Simulation summary

Bi2O2S (Pnnm), neutral O vacancy, O-rich by r2SCAN => unrelaxed formation energy 3.70 eV, change of net moment 0.0 μB